Task: estimate the PET-MAD-S 1.6 (machine-learned potential) result for the point defect V_Ga× (next to 4 Sb) in Ga3AsSb2 in No. 156 (supercell size: 24 atoms, reference: pure elements).
Answer: defect formation energy 2.28 eV